Computed values

FePt6Cu (I4/mmm, No. 139) | MACE-MPA-0 (machine-learned potential) | B0: 233 GPa
CaSn2S3 (P-3m1) | GGA-PBEsol | B0: 62 GPa
ordered Bi2Se0.5S0.5Te2 (C2/m, No. 12), C2/m order with 100% unlike pairs | GFN1-xTB (tight binding) | B0: 57 GPa
MnAl2 (P4/mmm), on the lattice of MnGa2 | PET-OMat-S (machine-learned potential) | B0: 96 GPa
C16H4F6P2O2 (P-1, No. 2) | HSE06+D3(BJ) | B0: 11 GPa
RuFe3Ga4 (P4/mmm, No. 123) | GGA-PBEsol | B0: 200 GPa
Fe2PtPdNi4 (Pmm2, No. 25) | MACE-MPA-0 (machine-learned potential) | B0: 200 GPa
Ti4WCo (Cmmm, No. 65) | GGA-PBEsol | B0: 153 GPa